Computed values

At the DFT (PBEsol) level, Cs2YInI6 (P4/mmm, No. 123) shows a mean density of states in a window of roughly ±0.2 eV centred on E_F of 0.110 states/eV per atom.

According to BEEF-vdW, La2RhPt3Ge4 (P-4m2, No. 115) (in the La2RhPt3Si4 lattice) (remark: doubtful) has a mean density of states in a window of roughly ±0.2 eV centred on E_F of 0.585 states/eV per atom.

At the GW (G0W0@PBE) level, YGaN2 (P3m1) (on the lattice of InGaN2) shows a calculated electronic band gap of 2.44 eV.

At the DFT (PBEsol) level, V3As2 (P4/m, No. 83) (-4.5% (110) biaxial strain, out-of-plane dimension fixed) (remark: doubtful) shows an E_strained − E_unstrained of 78.04 meV per atom.